DFT results

Compound; Symmetry; Case; Functional; Result
RePt2; P6_3/mmc; (0001) slab; RPBE; "RPBE adsorption energy of H -0.26 eV; CO adsorption energy (RPBE) -1.19 eV; RPBE adsorption energy of H relative to that of CO 0.93 eV"
CoNi9; P21; (001) surface; RPBE; "RPBE adsorption energy of H -0.40 eV; OH adsorption energy (RPBE) -0.13 eV; RPBE adsorption energy of H relative to that of OH -0.27 eV"